DFT results

PET-OMat-S (machine-learned potential) predicts that CuInSeS (space group Cc) has a S-wave velocity of the polycrystalline material of 2.110 km s⁻¹ and a Debye temperature from elastic wave velocities of 245.9 K.